DFT results

Calculations on tetrakis(ethylmethylamido)hafnium adsorbed on a full inhibitor layer of ethanol (bound by EtOH → C2H5O* + ½ H2; 5.7 per nm²) on clean (0001) surface of ruthenium (at a gas pressure of 10 Pa, in a 1.57 nm² simulation cell) with transition-state theory on rev-vdW-DF2//r2SCAN+rVV10 (remark: not checked against measurements; with estimated vibrations) yield a log10(equilibrium coverage) of the molecularly adsorbed species at 250 °C, as a fraction of sites and with reactions neglected of -11.7. With HSE06 ΔSCF, we obtain for a Si atom (bonded to 1 H at 1.50 Å, 1 O at 1.75 Å and 3 Si at 2.35 to 2.54 Å; bonded to the added H; 0.4 Å into the Si from the interface) at interstitial H (charge -1; 0.6 Å into the amorphous SiO2 from the interface) in a stack of SiO₂ on (111) silicon (remark: atoms' shifts narrowly missed their lab check; one small model of the interface; the frozen core made Si's shifts 12% too large in test molecules) a Si 2p CLS vs. the average BE inside defect-free Si of 0.07 eV. With r2SCAN+rVV10, we obtain for B2H6 adsorbed on hydroxylated monoclinic HfO2(-111), with 2.3 terminal OH, 2.3 bridging OH and 2.3 H2O per nm² (coverage 0.76 per nm², intact) a net Bader charge of the adsorbate of 0.00 e and a ΔE_vac on adsorption of -0.08 eV. Calculations on [TeO(C₂H₃O₂)(OH)₄]⁻(aq) (octahedral, singlet, ligand bound by 1 carboxyl O; ligand, in any protonation state: acetate) with ωB97M-V/SMD//B3LYP-D4 with no outer waters yield an IAO partial charge of Te of 2.77 e, an intrinsic atomic orbital charge on the acetate ligand of -0.57 e, an average net charge per OH⁻ ligand from IAO population analysis of -0.52 e, an oxo ligand charge (IAO) of -1.14 e and a most positive IAO partial charge among the hydrogen atoms of 0.409 e.